- Sn5ZnO6 [No. 6]: r2SCAN+D3(BJ) volume 17 Å³/atom
- Fe4Ni [Fmmm], (010) surface, 4.0 Å film: DFT (PBE) (remark: doubtful) spin polarisation near the Fermi level -65.38 %
- Sc2TiSiO7 [No. 8], (010)-oriented surface, 8.7 Å film: HSE06 hybrid DFT calculated band gap 5.7 eV
- Hf3Zr3CN5 [No. 8], C_N⁰ (site 5 of 5), 36-atom cell, from the pure elements: DFT (PBE) defect formation energy 1.9 eV
- Ta2W4CN5 [Cm], O substituting for N (site 2 of 5), 10% O: DFT (PBEsol) density of states within about 0.4 eV of the Fermi level 0.401 states/eV per atom
- CsC8 [No. 191], (10-10)-oriented surface, 17.2 Å film: DFT (PBEsol) surface energy 2.6 J/m2
- PtPdAuIn [Pmm2], (110) surface, 9.5 Å film: DFT (PBEsol) (remark: doubtful: it includes the strain energy of another functional's geometry) surface energy 1.2 J/m2
- BaLiAgGeSe4 [No. 82], Se_Ge⁰, 32-atom cell, from the pure elements: r2SCAN meta-GGA defect formation energy 2.7 eV